Computed values

Crystal; Symmetry; System; Method; Result
ZrPdSi2; R-3m; -; SG4; average volume per atom 15.9 A^3/atom
LaRhGe; I41md; -; PET-OMat-S (machine-learned potential); bulk modulus B 91 GPa
CoMoN2; P63/mmc; on the lattice of CdMoN2; optB88-vdW+SOC; net magnetization 0.71 μB per atom
LaAu2ZnGa; I-4m2; -; GGA-PBEsol; formation energy -0.61 eV atom⁻¹